First-principles data

Calculations on a nearest-neighbor Fᵢ–Sn_Ga pair in ZnGaInO₄ in P2/m (Ga and Zn ordered in rows, charge +1, spin 1/2, about Cs symmetry, nucleus: Ga with 4 O at 1.81 to 1.86 Å, 1.81 Å from the atom with the most spin) with r2SCAN on HSE06 geometries yield a ⁶⁹Ga nuclear quadrupole coupling eQV_zz/h of 17.3 MHz and a spin density integrated over the atom's Voronoi cell of -0.008 electrons.
With HSE06-D3(BJ)//r2SCAN+rVV10, we obtain for the reaction O-[C3H9Si]* + HfI4 → O-HfI3* + [C3H9Si]I at a full inhibitor layer of (dimethylamino)trimethylsilane (bound by SiMe3(NMe2) + H* → SiC3H9* + C2H7N; 2.8 per nm²) on amorphous SiO₂ surface with an OH density of 4.1 nm⁻² (cell footprint 1.45 nm²) (remark: not checked against measurements; one patch of a glass that a learned potential made; the slab has a lower form) a TS energy relative to separated reactants of 1.32 eV, an activation energy from the adsorbed state of 1.99 eV, a ΔE_rxn (separated reactants → adsorbed products) of -0.52 eV and an energy of the separated products relative to the separated reactants of -0.70 eV.
Calculations on the Mo monomer on Ru(0001) with a quarter of the first-layer atoms replaced by Bi with DFT (PBEsol) (remark: the adatom is metastable, as it's lower once it enters or rearranges the surface; the clean slab's structure differs between functionals; the added element's arrangement is assumed) yield a ΔE_ex (exchange with a surface atom) of -2.599 eV.
With r2SCAN on r2SCAN+rVV10 geometries, we obtain for a free-standing (101) film of 8 cation layers cut from polar orthorhombic (Pca21) HfO2 (polar axis c, with 1 × (O replaced by N on the positive face and O replaced by F on the negative face) per 36 Å² cell) (remark: not checked against measurements) a surface energy per unit area (mean of both faces, relative to the crystal and free HF and NH3 and H2O at 0 K) of 2.00 J/m2, an energy relative to the bulk monoclinic (P21/c) phase and free HF and NH3 and H2O at 0 K of 628.7 meV per cation, a total energy of the corresponding bulk phase relative to the bulk m-phase (P21/c) of 61.7 meV per cation, an energy change from the bare film (per pair of charges put on the faces, taking up HF and NH3 and giving off H2O, negative if favorable) of -0.461 eV and a difference in vacuum energy level, positively poled face minus negatively poled face of -0.74 eV.